Computed values

HSE predicts that Y5OSe4 in I4/m, no. 87 (remark: doubtful: it includes the strain energy of another functional's geometry) has a formation energy of -2.02 eV per atom.
r²SCAN gives PtNi2Si in I-4m2, no. 119 a formation energy of -0.41 eV per atom.